First-principles data

compound; symmetry; measured; theory; result
La2Pd4AuSn3; P-4m2; -; r2SCAN; "plasma frequency 4.12 eV; rms Fermi velocity 4.88 ×10⁵ m/s; resistivity times mean free path 15.3 ×10⁻¹⁶ Ω m²; lowest plasma frequency 3.03 eV; highest plasma frequency 4.56 eV; resistivity times mean free path along best axis 12.7 ×10⁻¹⁶ Ω m²"
Y3Pt8In; R3m; -; r2SCAN; "nearest neighbours (Pt–Pt) 2.67 Å; nearest neighbours (Pt–In) 2.99 Å; nearest neighbours (Y–Pt) 3.04 Å"
Zr2Pt2Bi; P4/mbm; -; r2SCAN; "plasma frequency 4.32 eV; rms Fermi velocity 5.29 ×10⁵ m/s; resistivity times mean free path 14.7 ×10⁻¹⁶ Ω m²; lowest plasma frequency 3.71 eV; highest plasma frequency 5.33 eV; resistivity times mean free path along best axis 10.7 ×10⁻¹⁶ Ω m²"
C2H8CdN4O8Re2S2; P-1; -; r2SCAN+rVV10; formation energy -0.87 eV per atom
RbK3Zn4Cl12; R32; -; r2SCAN+rVV10; volume 34.5 Å³ per atom
Ca3La2Ir2; C2/m; -; r2SCAN; "mean Bader basin volume (Ca) 20.8 Å³; mean Bader basin volume (La) 31.9 Å³; mean Bader basin volume (Ir) 41.9 Å³"
MgHfAgAu; F-43m; -; r2SCAN; "colour CIELAB (L*) 72; colour CIELAB (a*) 2; colour CIELAB (b*) 7; colour CIELAB (C*) 8"
TaO2F; Imma; TaO2F (Pm-3m): bulk modulus 36 GPa; r2SCAN; bulk modulus 187 GPa
BaIn2Sn2; I4/mmm; -; r2SCAN; "electrons per atom (filled shells, Sn 5s) 1.5; band centre from the Fermi level (filled shells, Sn 5s) -7.13 eV; electrons per atom (filled shells, Sn 5p) 2.8; band centre from the Fermi level (filled shells, Sn 5p) -2.79 eV"
ZrIr2; I41/amd; -; r2SCAN; "mean Bader basin volume (Zr) 11.8 Å³; mean Bader basin volume (Ir) 18.4 Å³"
Sc4NiPd2Ag; R-3m; -; r2SCAN; resistivity times mean free path along worst axis 10.8 ×10⁻¹⁶ Ω m²
ZrAg2Zn9; R-3m; -; r2SCAN; resistivity times mean free path along worst axis 32.1 ×10⁻¹⁶ Ω m²
Sr4GaP4; P42/nmc; -; r2SCAN+rVV10; volume 27.0 Å³ per atom
CaAu2Si; Cmcm; -; r2SCAN; "elastic constant (C11) 104 GPa; elastic constant (C12) 66.0 GPa; elastic constant (C13) 58.2 GPa; elastic constant (C22) 152 GPa; elastic constant (C23) 88.4 GPa; elastic constant (C33) 137 GPa"
Ba2GdTaO6; Fm-3m; -; HSE06; computed band gap 4.88 eV
Y2FeNiC; P4/mmm; -; r2SCAN; "electrons per atom (filled shells, C 2p) 3.5; band centre from the Fermi level (filled shells, C 2p) -3.02 eV"